1. Sn₂Zn₂S₃Se (space group P3m1): GGA-PBE theoretical minimum direct band gap 1.302 eV
2. CdHgZnTe₃ (space group P3m1), -3.6% biaxial strain in the (0001) plane: r²SCAN mean atomic volume 32 Å^3/atom
3. MoReS₃Se, freestanding sheet, +0.75% uniaxial strain along a shortest lattice vector: DFT-LDA (remark: doubtful) work function 4.6 eV
4. Hf₂Zr₂NbN₅ (space group Cm): PET-OMat-S (machine-learned potential) (remark: without LO-TO splitting) ω_max(Γ) 524 1/cm